First-principles data

Formula & Symmetry & Theory & N(E) within ~0.2 eV of E_F [states/eV per atom] & Spin polarisation in the vicinity of the Fermi level [%] & Highest spin moment of any atom [μ_B] \\
\hline
Zr2VS4Te2 & Cm, no. 8 & r2SCAN+D3(BJ) & 0.393 & 67.36 & 1.482 \\